Pb2CuAuO4 in P4/mmm (with the lattice vectors of Ba2CuAuO4) was studied in HISS, where its mean density of states in a window of roughly ±0.2 eV centred on E_F equals 0.363 states/eV per atom.
Within HSE06, Ti2Os in P-3m1 (remark: without LO-TO splitting) is found to have an ω_max(Γ) of 336 1/cm.